amorphous multicomponent oxide with In, Ga and Zn cations in a mole ratio of 10:1:1, 6 Ga atoms, non-defective cell, melt-quench realization 6; r²SCAN (remark: not checked against measurements; a learned potential made the glass); Ga 1s XPS binding energy shift from the all-Ga average (initial-state approximation, mean of the 4 sites coordinated to 4 O): -0.05 eV